formula; space group; method; energy of mixing from Mg3ZnSe4 and Mg3ZnS4 in the Cm structure [meV/atom]
monoclinic Mg₃ZnSe₃S; Cm; DFT-r2SCAN; 7.559
monoclinic Mg₃ZnSe₂S₂; Cm; DFT-PBE; 9.499
monoclinic Mg₃ZnSeS₃; Cm; PET-OMAD-S (machine-learned potential); -7.591